Formula; Theory; Result
Σ41 (443)[1-10] symmetric tilt grain boundary in CsCl-type RuAl; r2SCAN; "closest Al-Al approach 2.54 Å; d_min(Al-Ru) 2.36 Å; closest Ru-Ru approach 2.29 Å"
Σ33 (554)[1-10] symmetric tilt grain boundary in fcc Al; r2SCAN; closest Al-Al approach 2.64 Å